{"compound": "amorphous InGaZnO4 of low density (5.24 g/cm³)", "system": "In atom (bonded to 5 O; 2.31 Å from the defect) at an O vacancy holding one H (charge -1; as H on metal; the missing O was bonded to 1 In, 1 Ga and 1 Zn; nearest metals Ga at 1.8 Å, Zn at 2.1 Å, In at 2.3 Å, Zn at 2.9 Å and Zn at 3.2 Å)", "method": "r²SCAN", "remark": "such values missed their lab check, which had only other elements; a learned potential made the glass; it may ionize in a larger cell; metals trap two of the electrons, and in HSE06 such forms are almost never as stable as charge +1", "C_Q (e²qQ/h) of ¹¹⁵In [MHz]": 104, "EFG tensor asymmetry": 0.60}